Simulation summary

rutile SnO2, Sn-site Rh, charge 0, spin 1/2, about D2h symmetry, nucleus: Sn with 6 O at 2.06 to 2.07 Å, 5.87 Å from the atom with the most spin, mean of 4 alike by DD-PBE0 on HSE06 geometries (remark: the isotropic part lacks core polarization) -> Fermi contact term of the ¹¹⁹Sn hyperfine interaction 1.99 MHz, ¹¹⁹Sn dipolar hyperfine coupling T (A∥ = a_iso + 2T) -0.07 MHz
diamond cubic Si [Fd-3m], Sn on Si's site next to interstitial Ni, charge +1, spin 1/2, about Cs symmetry, nucleus: Sn with 4 Si at 2.51 to 2.66 Å and 1 Ni at 2.52 Å, part of the defect, 2.52 Å from the atom with the most spin by PBEsol on HSE06 geometries (remark: sensitive to the k-mesh; the isotropic part lacks core polarization) -> Fermi contact term of the ¹¹⁹Sn hyperfine interaction -13.2 MHz, ¹¹⁹Sn dipolar hyperfine coupling T (A∥ = a_iso + 2T) -62.8 MHz